compound  space group  case  theory  remark  result
cubic TiCu4Cd  F-43m  -  MACE-MPA-0 (machine-learned potential)  -  volume per atom 14.0 Å³/atom
orthorhombic La2PtPd  Pmc21  -  r2SCAN  -  volume per atom 25.4 Å³/atom
tetragonal HfAuAg  I4mm  -  LDA  -  elastic stiffness c44 77.51 GPa
monoclinic TaPtS2Se2  P2/m  -  rev-vdW-DF2  -  density of states within about 0.2 eV of the Fermi energy 0.547 states/eV per atom
Pb4CdS4Te  I4/m  -  MS1  -  calculated lowest direct bandgap 1.179 eV
monoclinic ordered Si2Se2.5S0.5  C2/m  -  PBEsol  -  density of states within about 0.2 eV of the Fermi energy 0.256 states/eV per atom
triclinic C12H14Cl4N4O2Pt  P-1  under 4.5 GPa pressure  HSE06+D3(BJ)  -  calculated band gap 2.72 eV
monoclinic Sc3Pd4Zn2  C2/m  -  HISS+SOC  -  volume per atom 17.0 Å³/atom
PbCdS2  I-42d  on the lattice of PbZnS2  r2SCAN  doubtful  directionally averaged hole effective mass (harmonic mean) 0.609 m₀
monoclinic WRu2Al8  C2/m  -  PET-MAD-S 1.6 (machine-learned potential)  -  wavenumber of the lowest-lying optical phonon at the Brillouin zone centre (negative if imaginary) 93.29 1/cm
monoclinic Ni2AgS4  P2/m  -  r2SCAN  -  density ρ 4.916 g/cm3; mean nearest-neighbour (NN) spacing 2.270 angstrom; lattice parameter along the a axis 6.000 angstrom; length of lattice vector b 6.957 angstrom; cell length c 6.439 angstrom; lattice angle β of the conventional cell 117.3 deg
triclinic ZnIn3AsTe4  P1  P1 site ordering, fraction of unlike pairs = 44%  r2SCAN  -  directionally averaged hole effective mass (harmonic mean) 0.214 m₀; total energy with respect to the P1 configuration with 50% unlike-atom pairs 4.156 meV atom⁻¹
TaPt7  Fm-3m  -  PET-MAD-S 1.6 (machine-learned potential)  without LO-TO splitting  maximum zone-center phonon frequency (no LO-TO splitting) 185 1/cm
SiH4  C2/c  at 4 GPa  HSE06+D3  doubtful: two programs disagree under rev-vdW-DF2  lattice parameter along the a axis 7.425 angstrom; length of lattice vector b 3.870 angstrom; cell length c 7.186 angstrom; volume strain ε_V -32.71 %
orthorhombic CaCd  Pnma  -  AM05  doubtful: it includes the strain energy of another functional's geometry  E_form -0.28 eV per atom
orthorhombic CrAsSe  Pca21  magnetic configuration: parallel  M06-SX  -  largest on-site spin moment 3.295 μ_B